Calculated properties

Compound, Symmetry, Case, Functional, Remark, Result
Ti₃Si, "Fm3̄m, cubic", -, HSEsol, -, density of electronic states g(E) within roughly 0.2 eV on either side of the Fermi level 0.318 states/eV per atom; spin polarization P close to the Fermi level -30.67 %; G_Hill 63.66 GPa; isotropic Young's modulus in the Voigt–Reuss–Hill (VRH) scheme 167.2 GPa; C11 200.4 GPa; C12 123.1 GPa
MoS2, P42/mnm, -, DFT-LDA, -, density of electronic states g(E) within roughly 0.2 eV on either side of the Fermi level 0.647 states/eV per atom
MnAuCoGe, F-43m, -, DFT-LDA, -, density of electronic states g(E) within roughly 0.2 eV on either side of the Fermi level 0.900 states/eV per atom; Fermi velocity averaged over the Fermi surface 3.320 10⁵ m/s; spin polarization P close to the Fermi level -32.42 %; maximum spin magnetic moment on a single atom 3.215 μ_B
LaPtPb2Si, I4mm, +1.2% uniaxial strain along [110], r2SCAN meta-GGA, -, density of electronic states g(E) within roughly 0.2 eV on either side of the Fermi level 0.270 states/eV per atom; elastic strain energy 0.822 meV/atom; uniaxial normal stress (compression negative) 0.784 GPa
ScRuZn₅, "P4/mmm, tetragonal", -, MS-PBEl, -, density of electronic states g(E) within roughly 0.2 eV on either side of the Fermi level 0.584 states/eV per atom
Al4InGaN2, P-6m2, -, DFT (PBEsol), -, density of electronic states g(E) within roughly 0.2 eV on either side of the Fermi level 0.190 states/eV per atom
MnP-type tungsten monophosphide, "Pnma, orthorhombic", "+1.5% uniaxial strain along [010], other dimensions held", MS0, -, density of electronic states g(E) within roughly 0.2 eV on either side of the Fermi level 0.380 states/eV per atom
PbTe (lead(II) telluride), "Pm3̄m, cubic", at 3 GPa, r2SCAN meta-GGA, -, density of electronic states g(E) within roughly 0.2 eV on either side of the Fermi level 0.566 states/eV per atom; Fermi velocity averaged over the Fermi surface 6.328 10⁵ m/s
Ca₂IrZnC, "P4/mmm, tetragonal", at 10 GPa, r2SCAN meta-GGA, -, density of electronic states g(E) within roughly 0.2 eV on either side of the Fermi level 0.425 states/eV per atom
Ag₂Cu₂Al, "Imm2, orthorhombic", -2% uniaxial strain along [100], DFT-LDA, -, density of electronic states g(E) within roughly 0.2 eV on either side of the Fermi level 0.268 states/eV per atom
Co₄Ag₃, "R3̄m, rhombohedral", -1.5% uniaxial strain along [11-20], r2SCAN meta-GGA, -, density of electronic states g(E) within roughly 0.2 eV on either side of the Fermi level 0.577 states/eV per atom; spin polarization P close to the Fermi level -55.28 %; maximum spin magnetic moment on a single atom 1.990 μ_B; elastic strain energy 1.662 meV/atom; uniaxial normal stress (compression negative) -2.861 GPa
Rh₄CuAl₃, "R3̄m, rhombohedral", -, r2SCAN meta-GGA, -, density of electronic states g(E) within roughly 0.2 eV on either side of the Fermi level 0.346 states/eV per atom
In₂Cu₃SnSb₃, "Cm, monoclinic", -, r2SCAN meta-GGA, -, density of electronic states g(E) within roughly 0.2 eV on either side of the Fermi level 0.442 states/eV per atom
Cr4Al, I4/m, -, LAK, -, density of electronic states g(E) within roughly 0.2 eV on either side of the Fermi level 0.597 states/eV per atom
CoCu2Ti4, R-3m, on the lattice of CoCu2Al4, HSE06 hybrid DFT, -, density of electronic states g(E) within roughly 0.2 eV on either side of the Fermi level 0.584 states/eV per atom
BaPtSi₃, "I4mm, tetragonal", -4.5% biaxial strain in the (001) plane, DFT (PBEsol), -, density of electronic states g(E) within roughly 0.2 eV on either side of the Fermi level 0.272 states/eV per atom; elastic strain energy 50.72 meV/atom; mean in-plane stress σ_∥ (positive = tensile) -9.818 GPa
MnGa2Al6, P-62m, -2% uniaxial strain along [0001], mBEEF, -, density of electronic states g(E) within roughly 0.2 eV on either side of the Fermi level 0.284 states/eV per atom; elastic strain energy 1.218 meV/atom; uniaxial normal stress (compression negative) -2.135 GPa
PtZn₈, "I4/mmm, tetragonal", -, DFT (PBEsol), -, density of electronic states g(E) within roughly 0.2 eV on either side of the Fermi level 0.248 states/eV per atom
Hf2VRu, P4/mmm, -, WC, not the ground state, density of electronic states g(E) within roughly 0.2 eV on either side of the Fermi level 1.166 states/eV per atom; Fermi velocity averaged over the Fermi surface 2.804 10⁵ m/s; spin polarization P close to the Fermi level -21.80 %; maximum spin magnetic moment on a single atom 1.340 μ_B
Zr₈OsRu, "P1̄, triclinic", -, DFT (PBEsol), -, density of electronic states g(E) within roughly 0.2 eV on either side of the Fermi level 1.074 states/eV per atom
Ba2TaO4, I4/mmm, +0.8% uniaxial strain along [001], DFT (PBEsol), -, density of electronic states g(E) within roughly 0.2 eV on either side of the Fermi level 0.310 states/eV per atom; elastic strain energy 0.619 meV/atom; uniaxial normal stress (compression negative) 1.281 GPa
HgSiSe, "P3m1, trigonal", at 3 GPa, MS-PBEl, -, density of electronic states g(E) within roughly 0.2 eV on either side of the Fermi level 0.288 states/eV per atom; Fermi velocity averaged over the Fermi surface 8.489 10⁵ m/s
WC (tungsten monocarbide), "P4/nmm, tetragonal", -, HSE06 hybrid DFT, -, density of electronic states g(E) within roughly 0.2 eV on either side of the Fermi level 0.378 states/eV per atom; Fermi velocity averaged over the Fermi surface 9.055 10⁵ m/s
Al₄NBi₃, "Amm2, orthorhombic", at 4 GPa, DFT (PBEsol), -, density of electronic states g(E) within roughly 0.2 eV on either side of the Fermi level 0.405 states/eV per atom